First-principles data

1. SrBr2 (Pnma): PBEsol, at the excited state's structure Ce³⁺ 5d-to-CB energy separation ΔE 1.46 eV